Computed values

r²SCAN+rVV10 predicts that H6Si2O in P212121, no. 19 has a hole eff. mass (a direction) of 2.7 m_e, an effective mass of holes in the b direction of 9.3 m_e and a hole effective mass along [001] of 17 m_e.